| Crystal | Space group | Case | Theory | Result |
|---|---|---|---|---|
| tetragonal Li4Zn3 | I4/mmm | - | DFT-r2SCAN | a-axis length 3.005 angstrom; unit cell dimension c 23.77 angstrom; theoretical density 3.465 g cm⁻³; average nearest-neighbour interatomic distance 2.653 angstrom; minimum nearest-neighbour distance for Zn 2.623 angstrom |
| monoclinic CoNi5 | C2/m | - | DFT-PBEsol | a-axis length 4.240 angstrom; lattice parameter b 7.339 angstrom; unit cell dimension c 4.242 angstrom; theoretical density 9.410 g cm⁻³; average nearest-neighbour interatomic distance 2.440 angstrom; conventional unit-cell parameter β 109.6 ° |
| trigonal Co3Pt2 | P-3m1 | under biaxial strain of -0.75% in the (0001) plane | DFT-PBEsol | a-axis length 2.612 angstrom; unit cell dimension c 21.24 angstrom; theoretical density 15.01 g cm⁻³; average nearest-neighbour interatomic distance 2.498 angstrom; shortest center-to-vertex distance in the Pt coordination polyhedron 2.609 angstrom; longest Pt–X distance (X = first-shell neighbor) 2.891 angstrom |
| monoclinic Ta5S8 | C2/m | under 4.5 GPa | r²SCAN+D3(BJ) | a-axis length 24.75 angstrom; lattice parameter b 3.220 angstrom; unit cell dimension c 5.679 angstrom; theoretical density 8.723 g cm⁻³; average nearest-neighbour interatomic distance 2.430 angstrom; shortest center-to-vertex distance in the S coordination polyhedron 2.404 angstrom |